DFT results

Formula	Space group	System	Method	Remark	Result
Pb₂SnS₂Se	P3m1	-	PET-OMat-S (machine-learned potential)	-	formation energy -0.51 eV per atom
InGaAlP₃	Pmm2	-	r2SCAN	-	mass density 3.819 g cm⁻³; ⟨dNN⟩ 2.397 Å; a-axis length 3.962 Å; b 11.90 Å; lattice constant c 5.613 Å; average distance from the P site to its 4 nearest neighbors 2.431 Å
Fe₇Co	R3̄m	-	EAM (force field)	without LO-TO splitting	highest phonon wavenumber at q = 0 (without LO–TO splitting) 280 cm-1
copper zinc tin sulphide (Cu₂ZnSnS₄)	I4̄2m	uniaxial strain ∥ [100]: +2.25%, transverse dimensions constant	HSE06	-	theoretical min. direct gap 1.174 eV; E(ε) − E(0) 3.016 meV/atom; axial stress under uniaxial loading (tensile positive) 2.115 GPa
Cd₂HgS₂Se	P1	-	PET-OMAD-S (machine-learned potential)	-	formation energy -0.40 eV per atom
Mg₄CoPt₃Sb₄	P4̄3m	-	r2SCAN	-	density of electronic states g(E) within roughly 0.4 eV on either side of the Fermi level 0.475 states/eV per atom; maximum phonon frequency at Γ (simulation cell) 272.7 cm-1; ΔH_mix relative to MgCoSb (F4̄3m) and MgPtSb (F4̄3m) -13.34 meV/atom
In2SSe2	Imm2	-	PBEsol	-	electron effective mass 0.11 mₑ
ordered K₀.₅Rb₀.₅Te₀.₅Se₀.₅	P3m1	-	r2SCAN	-	electron effective mass 0.27 mₑ